Computed values

Task: estimate the DFT (r2SCAN) result for Ti2Cu3P4 (space group Pm).
Answer: mean atomic volume 15.2 Å³/atom

Task: estimate the DFT (r2SCAN) result for NiRhGaGe (space group R3).
Answer: mass density 9.45 g/cc, E_coh 4.66 eV atom⁻¹ and electronic density of states at the Fermi level N(EF) 0.218 per eV per atom

Task: estimate the RPBE result for the RhIrP(111) surface (space group F-43m).
Answer: RPBE energy barrier for dissociative chemisorption of H2(g) 0.11 eV, RPBE transition-state energy for H2 dissociation 0.11 eV and dissociative chemisorption energy of H2 with fragments on neighbouring sites at the RPBE level -0.20 eV

Q: What does DFT (r2SCAN) give for BaAuSn (space group Imm2)?
A: The E_f is -0.81 eV atom⁻¹.

Q: What does DFT (PBEsol) give for the cation-first AlGaP2-on-Ga2PAs heterojunction at a strain of +0%?
A: The magnitude of the barrier strain is 1.74 %.

Task: estimate the PBE hop and exchange barriers with kinetic Monte Carlo result for Ag on Ag(100), at 330 K and 2 ML/s.
Answer: fraction of atoms that exchange places with seed atoms 0.0 %

Q: What does DD-RSH-CAM with spin-orbit coupling give for BiSCl (space group Pnma)?
A: The calculated smallest vertical gap relative to the band gap Eg, both from DD-RSH-CAM is 0.14 eV.

Task: estimate the r²SCAN+rVV10 result for ZrTe3 (space group P21/m).
Answer: interlayer sliding barrier 2.27 meV Å⁻² and interlayer sliding barrier (at the harder gap if there are two) 2.27 meV Å⁻²

Task: estimate the DFT (r2SCAN) result for the AgS(100) surface (space group Fm-3m).
Answer: surface energy γ 0.37 J/m²

Task: estimate the DFT-LDA result for ErNiBi (space group F-43m).
Answer: mass density 11.72 g/cc

Q: What does VASP (PBEsol with hybrid band edges) give for AlN with 3% GaN, doped with 10^16.2 cm⁻³ Mg and 10^19 cm⁻³ In, grown at 1100 °C with anion share 1?
A: The acceptor level above the valence band maximum is 1.20 eV.

Task: estimate the VASP (PBEsol) result for WS2 doped with carbon to 10^15.6 atoms/cm³ and grown at a temperature of 900 °C (anion share 1).
Answer: base-10 logarithm of the hole concentration per cm³ 10.43 and supersaturation expressed as a chemical potential difference 0.903 eV

Q: What does our DFT code (PBE) give for the NbC/AlN/GaN structure under −2% strain with a 13-monolayer AlN barrier and In in channel plane 5 (remark: planes in order from the GaN)?
A: The ns is 22.1 10¹²/cm², the mean barrier height ⟨ΦB⟩ is 2.06 eV, the minimum nitride-plane buckling Δz_min is 0.60 Å, the electron gas depth is 10.3 Å and the subband splitting energy is 0.958 eV.

Task: estimate the DFT (r2SCAN) result for PbMg(BO3)2 (space group R-3).
Answer: electron effective mass 0.95 mₑ

Q: What does DFT (r2SCAN) give for EuRh2As2 (space group I4/mmm)?
A: The maximum on-site magnetic moment is 6.87 μB, the magnetisation μ0M is 0.00 T, the magnitude of the spin polarisation P at the Fermi energy is 0.0 % and the energy gain of the FM state over the most stable alternative spin configuration is -24 meV per magnetic atom.

Task: estimate the DFT (r2SCAN) result for MgTiN2 (space group R-3m).
Answer: high-frequency dielectric constant ε∞ (r2SCAN) 9.98

Q: What does PBE phonon scattering with HSE06-matched bands in an energy-diffusion equation give for a 0.68-µm-thick AlInP2 layer doped at 1 × 10¹⁵ cm⁻³?
A: The electron drift velocity vd at breakdown is 0.598 10⁷ cm/s.

Q: What does an optimally tuned hybrid (PBE-based, with a spin-orbit correction) give for K2HfO3 (space group Pnma)?
A: The min. direct gap minus Eg (optimally tuned hybrid DFT) is 0.00 eV.

Task: estimate the DFT (r2SCAN) result for BaFe2Al9H2 (space group Cmmm).
Answer: magnetic moment 0.00 μB/atom

Task: estimate the PBEsol, with faces that a learned potential relaxed and DFT didn't result for PbPtS2 (space group P4bm).
Answer: formation energy of a 5 nm nanoparticle from MLIP-relaxed slabs (no DFT relaxation) -0.299 eV atom⁻¹

Q: What does our DFT code (PBEsol) give for Al2O3: the α-Al2O3(0001) surface with 2 Cl and 2 H added, and 1 O removed, structure ce1a24?
A: The E − E_start is -0.78 eV.

Task: estimate the r²SCAN+D4 result for the ThSbCl(001) surface (space group P4/nmm).
Answer: electron work function 4.81 eV

Q: What does DFT (r2SCAN) give for CuSe (space group F-43m)?
A: The energy above the convex hull of competing phases is 15 meV/atom and the electronic density of states at the Fermi level N(EF) is 0.81 per eV per atom.

Q: What does DFT (r2SCAN) give for YWO4Br (space group C2/m)?
A: The high-frequency dielectric constant ε∞ (r2SCAN) is 3.58.